DFT results

| formula | space group | system | method | result | measured |
|---|---|---|---|---|---|
| Ni2Nb8O15 | C2/c | - | DFT-r2SCAN | largest atomic moment 1.47 μB; magnetisation 0.00 T; lead of parallel spins over the best other order -20 meV per magnetic atom | - |
| SrTeO3 | #11 | - | DFT-r2SCAN | formation energy -2.08 eV per atom | - |
| SiAs4Te8 | #216 | - | HSE06, with r2SCAN's spin-orbit correction | calculated band gap in the cell 0.57 eV | - |
| In4Bi3P | #215 | - | r2SCAN+rVV10 | bulk modulus 43 GPa | - |
| AcGaO3 | R-3c | - | DFT-r2SCAN | net magnetic moment 0.00 μB per atom | - |
| Cu3Nb2O8 | #2 | - | DFT-r2SCAN | net magnetic moment 0.00 μB per atom | - |
| NaNi4P3 | P4/mmm | - | DFT-r2SCAN | volume 12.8 Å³ per atom | - |
| Ta2VO6 | #136 | (110) slab | DFT-r2SCAN | work function 4.25 eV | - |
| A15 Mo3Pt | - | - | revTPSS | net magnetic moment 0.00 μB per atom | - |
| CdAs2O6 | P-31m | - | derived from DFT (r2SCAN) | band gap of the r2SCAN run from which G0W0 starts 3.07 eV | - |
| V2Mo2O11 | #12 | - | r2SCAN+U | formation energy -2.05 eV per atom | - |
| PbGaO(BO3) | #62 | (012) slab | DFT-r2SCAN | ionization potential 6.25 eV | - |
| Sc3NiSi3 | C2/m | - | DFT-r2SCAN | formation energy -0.89 eV per atom | - |
| CrB-type SrSi | - | - | derived from the RPA on the volume (on r2SCAN's orbitals) | density by the RPA 3.53 g/cm³ | density = 3.47 g/cm³ (CrB type (CaSi isotype), single crystal, X-ray density) |
| Pd5PbAs | #123 | - | DFT-r2SCAN | mean linear thermal expansion at 300 K in the full quasi-harmonic approximation by r2SCAN 15.8 10⁻⁶/K; share of the positive part of the expansion at 300 K that modes with a negative Grüneisen parameter cancel, by r2SCAN 0.00 % | - |
| SrMg2P2 | #164 | - | DFT-r2SCAN | shear modulus 45 GPa; Young's modulus 107 GPa | - |